ZrS<sub>2</sub>, 2D sheet / DFT-HSE06 / VBM depth below vacuum: 6.94 eV
SnSe, 2D sheet, on the lattice of GeSe / DFT-PBE / VBM depth below vacuum: 4.02 eV
ZrSeS, 2D sheet / RPBE / VBM depth below vacuum: 5.92 eV
GeBi<sub>2</sub>Te<sub>4</sub>, 2D sheet / revPBE (remark: doubtful) / VBM depth below vacuum: 4.60 eV
Sn2CrMoTe6, sheet / DFT-PBE / VBM depth below vacuum: 4.97 eV
SnSSe, 2D sheet / DFT (LDA) (remark: doubtful) / VBM depth below vacuum: 6.40 eV
BiSb<sub>3</sub>Se<sub>3</sub>Te<sub>3</sub>, 2D sheet / PBE+D3(BJ) (remark: doubtful) / VBM depth below vacuum: 5.67 eV
W<sub>2</sub>MoS<sub>3</sub>Se<sub>3</sub>, 2D sheet / DFT-PBE (remark: doubtful) / VBM depth below vacuum: 5.57 eV
MgIn<sub>2</sub>Se<sub>4</sub>, 2D sheet / DFT-r2SCAN / VBM depth below vacuum: 5.57 eV
ordered Hg<sub>0.5</sub>Cd<sub>0.5</sub>Cl<sub>2</sub>, 2D sheet / DFT-PBEsol / VBM depth below vacuum: 7.58 eV
MgCdCl4, sheet / DFT-r2SCAN / VBM depth below vacuum: 8.35 eV
As<sub>2</sub>ScSbSe<sub>2</sub>Te<sub>4</sub>, 2D sheet / DFT-PBEsol (remark: doubtful) / VBM depth below vacuum: 5.29 eV